DFT results

Within r2SCAN meta-GGA, Sr2TmTaO6 [P21/c, monoclinic] is found to have a r2SCAN-BTE κ_l ∥ a at room temperature of 3.37 W/m·K, a κ_lat,b (300 K, BTE, r2SCAN) of 3.36 W/m·K, a phonon thermal conductivity along the c axis at room temperature from r2SCAN Boltzmann transport calculations of 3.45 W/m·K, a Λ_50 at room temperature (phonon BTE, r2SCAN) of 18.9 nm, a mean κ_lat at room temperature with no phonon–isotope scattering (r2SCAN phonon BTE) of 3.43 W/m·K and a τ_4ph⁻¹/τ_tot⁻¹ for heat-carrying modes (r2SCAN-BTE, T = 300 K) of 10.5 %. Ca2Ti3O8 [C2/m, monoclinic] was studied in r2SCAN meta-GGA, where its r2SCAN-BTE κ_l ∥ a at room temperature equals 2.88 W/m·K, its κ_lat,b (300 K, BTE, r2SCAN) equals 3.06 W/m·K, its phonon thermal conductivity along the c axis at room temperature from r2SCAN Boltzmann transport calculations equals 3.33 W/m·K, its Λ_50 at room temperature (phonon BTE, r2SCAN) equals 16.3 nm, its mean κ_lat at room temperature with no phonon–isotope scattering (r2SCAN phonon BTE) equals 3.06 W/m·K and its τ_4ph⁻¹/τ_tot⁻¹ for heat-carrying modes (r2SCAN-BTE, T = 300 K) equals 20.9 %. Within r2SCAN meta-GGA, LiRhSnO4 [Imma, orthorhombic] is found to have a r2SCAN-BTE κ_l ∥ a at room temperature of 22.57 W/m·K, a κ_lat,b (300 K, BTE, r2SCAN) of 16.80 W/m·K, a phonon thermal conductivity along the c axis at room temperature from r2SCAN Boltzmann transport calculations of 19.56 W/m·K, a Λ_50 at room temperature (phonon BTE, r2SCAN) of 136.3 nm, a mean κ_lat at room temperature with no phonon–isotope scattering (r2SCAN phonon BTE) of 20.06 W/m·K and a τ_4ph⁻¹/τ_tot⁻¹ for heat-carrying modes (r2SCAN-BTE, T = 300 K) of 6.2 %. Within r2SCAN meta-GGA, MgTeO4 [P2/c] is found to have a r2SCAN-BTE κ_l ∥ a at room temperature of 11.56 W/m·K, a κ_lat,b (300 K, BTE, r2SCAN) of 10.30 W/m·K, a phonon thermal conductivity along the c axis at room temperature from r2SCAN Boltzmann transport calculations of 15.69 W/m·K, a Λ_50 at room temperature (phonon BTE, r2SCAN) of 58.6 nm, a mean κ_lat at room temperature with no phonon–isotope scattering (r2SCAN phonon BTE) of 12.90 W/m·K and a τ_4ph⁻¹/τ_tot⁻¹ for heat-carrying modes (r2SCAN-BTE, T = 300 K) of 2.9 %. Within r2SCAN+rVV10, Cd4TeSe3 [R3m] is found to have a r2SCAN-BTE κ_l ∥ a at room temperature of 3.57 W/m·K, a κ_lat,b (300 K, BTE, r2SCAN) of 3.57 W/m·K, a phonon thermal conductivity along the c axis at room temperature from r2SCAN Boltzmann transport calculations of 3.26 W/m·K, a Λ_50 at room temperature (phonon BTE, r2SCAN) of 78.6 nm, a mean κ_lat at room temperature with no phonon–isotope scattering (r2SCAN phonon BTE) of 3.52 W/m·K and a τ_4ph⁻¹/τ_tot⁻¹ for heat-carrying modes (r2SCAN-BTE, T = 300 K) of 33.0 %. Within r2SCAN+rVV10, Mg2Ga2S5 [P-3m1, trigonal] is found to have a r2SCAN-BTE κ_l ∥ a at room temperature of 14.12 W/m·K, a κ_lat,b (300 K, BTE, r2SCAN) of 14.12 W/m·K, a phonon thermal conductivity along the c axis at room temperature from r2SCAN Boltzmann transport calculations of 1.49 W/m·K, a Λ_50 at room temperature (phonon BTE, r2SCAN) of 42.0 nm, a mean κ_lat at room temperature with no phonon–isotope scattering (r2SCAN phonon BTE) of 10.16 W/m·K and a τ_4ph⁻¹/τ_tot⁻¹ for heat-carrying modes (r2SCAN-BTE, T = 300 K) of 7.2 %. SrAl9ZrO15(BO3) [P63, hexagonal] was studied in r2SCAN meta-GGA, where its r2SCAN-BTE κ_l ∥ a at room temperature equals 5.99 W/m·K, its κ_lat,b (300 K, BTE, r2SCAN) equals 5.99 W/m·K, its phonon thermal conductivity along the c axis at room temperature from r2SCAN Boltzmann transport calculations equals 9.34 W/m·K, its Λ_50 at room temperature (phonon BTE, r2SCAN) equals 55.9 nm, its mean κ_lat at room temperature with no phonon–isotope scattering (r2SCAN phonon BTE) equals 7.23 W/m·K and its τ_4ph⁻¹/τ_tot⁻¹ for heat-carrying modes (r2SCAN-BTE, T = 300 K) equals 4.1 %. Na2AgP [Cmcm, orthorhombic] was studied in r2SCAN meta-GGA, where its r2SCAN-BTE κ_l ∥ a at room temperature equals 1.55 W/m·K, its κ_lat,b (300 K, BTE, r2SCAN) equals 1.49 W/m·K, its phonon thermal conductivity along the c axis at room temperature from r2SCAN Boltzmann transport calculations equals 1.94 W/m·K, its Λ_50 at room temperature (phonon BTE, r2SCAN) equals 8.7 nm, its mean κ_lat at room temperature with no phonon–isotope scattering (r2SCAN phonon BTE) equals 1.66 W/m·K and its τ_4ph⁻¹/τ_tot⁻¹ for heat-carrying modes (r2SCAN-BTE, T = 300 K) equals 14.6 %. Within r2SCAN+D4, BiS2 [C2/m] is found to have a r2SCAN-BTE κ_l ∥ a at room temperature of 1.70 W/m·K, a κ_lat,b (300 K, BTE, r2SCAN) of 2.64 W/m·K, a phonon thermal conductivity along the c axis at room temperature from r2SCAN Boltzmann transport calculations of 1.12 W/m·K, a τ_4ph⁻¹/τ_tot⁻¹ for heat-carrying modes (r2SCAN-BTE, T = 300 K) of 12.0 %, a Λ_50 at room temperature (phonon BTE, r2SCAN) of 19.4 nm and a mean κ_lat at room temperature with no phonon–isotope scattering (r2SCAN phonon BTE) of 1.67 W/m·K. Within r2SCAN meta-GGA, Cu2SnSe2S [Cmc21, orthorhombic] (remark: without scattering by electrons) is found to have a r2SCAN-BTE κ_l ∥ a at room temperature of 5.13 W/m·K, a κ_lat,b (300 K, BTE, r2SCAN) of 5.43 W/m·K, a phonon thermal conductivity along the c axis at room temperature from r2SCAN Boltzmann transport calculations of 5.94 W/m·K, a mean κ_lat at room temperature with no phonon–isotope scattering (r2SCAN phonon BTE) of 5.55 W/m·K and a lattice contribution to the thermal conductivity at room temperature, maximized over direction (Boltzmann equation, r2SCAN functional) of 5.94 W/m·K. ZnAlAsTe [R3m, rhombohedral] was studied in r2SCAN+rVV10, where its r2SCAN-BTE κ_l ∥ a at room temperature equals 25.59 W/m·K, its κ_lat,b (300 K, BTE, r2SCAN) equals 25.59 W/m·K, its phonon thermal conductivity along the c axis at room temperature from r2SCAN Boltzmann transport calculations equals 19.67 W/m·K, its Λ_50 at room temperature (phonon BTE, r2SCAN) equals 122.3 nm, its mean κ_lat at room temperature with no phonon–isotope scattering (r2SCAN phonon BTE) equals 24.54 W/m·K and its τ_4ph⁻¹/τ_tot⁻¹ for heat-carrying modes (r2SCAN-BTE, T = 300 K) equals 13.9 %. Within r2SCAN meta-GGA, CuGa5S8 [C2, monoclinic] is found to have a r2SCAN-BTE κ_l ∥ a at room temperature of 9.93 W/m·K, a κ_lat,b (300 K, BTE, r2SCAN) of 12.31 W/m·K, a phonon thermal conductivity along the c axis at room temperature from r2SCAN Boltzmann transport calculations of 9.72 W/m·K, a Λ_50 at room temperature (phonon BTE, r2SCAN) of 159.0 nm, a mean κ_lat at room temperature with no phonon–isotope scattering (r2SCAN phonon BTE) of 10.80 W/m·K and a τ_4ph⁻¹/τ_tot⁻¹ for heat-carrying modes (r2SCAN-BTE, T = 300 K) of 10.8 %.